Calculated properties

At the rev-vdW-DF2 level, P2PtSe6Sn (C2) shows a lattice constant a of 6.646 Å, a lattice constant b of 11.56 Å, a lattice constant c of 7.040 Å, a density of 5.392 g/cm³, a mean distance to the nearest neighbour of 2.306 Å and a β of the conventional cell of 104.6 °. According to rev-vdW-DF2, BiS3Sb (Cm) (remark: doubtful: the cell and its end members may not have kept one structure) has an energy of mixing from Sb2S3 and Bi2S3 in the C2/m structure of 3.498 meV/atom. According to HSE06@PBE, a (11-20) slab of CuPt-type GaInP2 (film 10.0 angstroms in thickness) has an electron affinity of 3.94 eV. According to PBEsol, a neutral Ni-on-S antisite in Ni2TlS2 (I4/mmm) (25-atom cell) has a mean outward shift of the defect site's first shell of neighbours of -0.286 Å and a largest shift of a host atom of 0.486 Å.